PET-MAD-S 1.6 (machine-learned potential) gives Pt4Pd (space group R-3m, No. 166) a mean atomic volume of 15.3 Å3/atom.